formula; symmetry; case; functional; result
CaY2Se4; Imma; substitutional chlorine on the selenium site (Cl_{Se}) (4-fold site), 1 out of 32; DFT-r2SCAN; "lattice constant a 8.270 Å; lattice constant b 8.298 Å; lattice constant c 11.52 Å; mean distance from the doped site to its 4 nearest neighbours 2.936 Å; change in volume per atom -0.414 %"
Li2HgSnTe4; I-42m; substitutional antimony on the tin site (Sb_{Sn}), 1 out of 4; DFT-r2SCAN; "lattice constant a 6.433 Å; lattice constant c 12.84 Å; mean distance from the doped site to its 4 nearest neighbours 2.859 Å; change in volume per atom 0.742 %"
Zr3NbAl12; P4mm; substitutional tin on the aluminum site (Sn_{Al}) (site 2 of 8), 1 out of 24; DFT-r2SCAN; "lattice constant a 3.996 Å; lattice constant c 17.12 Å; mean distance from the doped site to its 12 nearest neighbours 2.906 Å; change in volume per atom 1.504 %"
TaWS3Se; P1; substitutional indium on the tantalum site (In_{Ta}) (next to 6 S), 1 out of 4; r²SCAN+D3(BJ); "lattice constant a 3.302 Å; lattice constant b 5.813 Å; lattice constant c 12.83 Å; mean distance from the doped site to its 6 nearest neighbours 2.578 Å; change in volume per atom 2.829 %"